DFT results

| Compound | Case | Method | Remark | Jump barrier into an adjacent titanium vacancy [eV] |
|---|---|---|---|---|
| substitutional potassium on an titanium site in a-Ti<sub>38</sub>B<sub>25</sub>N<sub>37</sub> | averaged over the different sites | RPBE on r2SCAN geometries | not checked against measurements; a learned potential made the glass; only 1 site gave a value; sites were chosen for an easy hop of the host's atom | 0.18 |